Simulation summary

crystal; space group; functional; result; observed
Y2B2O4SeS; Cm, No. 8; HSE06; "density 3.278 g/cc; avg. NN distance rNN 1.813 angstrom; cell length a 16.57 angstrom; length of lattice vector b 5.507 angstrom; length of lattice vector c 4.157 angstrom; conventional unit cell angle β 90.08 deg"; -
ScF3; R-3c; PBEsol; "density 2.605 g/cc; avg. NN distance rNN 2.013 angstrom; cell length a 5.681 angstrom; length of lattice vector c 13.95 angstrom; average bond length from Sc to its 6 closest atoms 2.013 angstrom"; density 2.62 g/cm³
Cu7Sn; Fm-3m; r2SCAN; "density 9.162 g/cc; avg. NN distance rNN 2.623 angstrom; cell length a 7.420 angstrom; mean Cu-site bond distance (CN = 12) 2.623 angstrom"; -
Ag3NbS4; P-43m, No. 215; r2SCAN; "density 4.077 g/cc; avg. NN distance rNN 2.414 angstrom; cell length a 6.054 angstrom; mean Ag-site bond distance (CN = 4) 2.541 angstrom"; -
Au2AgSn; Pm, No. 6; PBEsol; "density 13.46 g/cc; avg. NN distance rNN 2.772 angstrom; cell length a 3.229 angstrom; length of lattice vector b 4.441 angstrom; length of lattice vector c 5.549 angstrom; conventional unit cell angle β 105.9 deg"; -
Cs2LiIrO6; Fm-3m; HSE06; "density 5.969 g/cc; avg. NN distance rNN 2.141 angstrom; cell length a 8.546 angstrom; mean Li-site bond distance (CN = 6) 2.429 angstrom"; -
NaBeAs; P-6m2, No. 187; r2SCAN; "density 3.122 g/cc; avg. NN distance rNN 2.516 angstrom; cell length a 3.800 angstrom; length of lattice vector c 4.548 angstrom; minimum pair distance r_min around Be sites 2.194 angstrom"; NaBeAs (Ni2In type, P63/mmc): density 3.16 g/cm³ (directly measured density)
RuCuAl4; R-3m, No. 166; r2SCAN; "density 4.630 g/cc; avg. NN distance rNN 2.501 angstrom; cell length a 4.083 angstrom; length of lattice vector c 20.31 angstrom; mean Ru-site bond distance (CN = 8) 2.508 angstrom"; -